DFT results

crystal; system; method; saddle-point distance R(N···H) of the bond formed in the reaction [angstrom]; saddle-point distance R(C···H) of the bond broken in the reaction [angstrom]
β-Si3N4(0001) with 6.0 NH2 and 6.0 NH per nm²; "reaction N-SiH2(NEt2)* + NH2 → N-SiH2(NEtCHMe)* + NH3 (hydrogen abstraction by a radical; following N-H* + SiH2(NEt2)2 → N-SiH2(NEt2)* + HNEt2; the grafted Si is bonded to one NH of the surface), 1.50 nm² cell"; r²SCAN+rVV10; 1.53; 1.19